Computed values

DFT-PBEsol predicts that Bi4SeS [Pc] has a lattice constant a of 7.267 Å, a lattice constant b of 11.81 Å, a lattice constant c of 4.110 Å, a density of 9.285 g/cm³, a mean distance to the nearest neighbour of 2.812 Å and a β of the conventional cell of 106.3 °.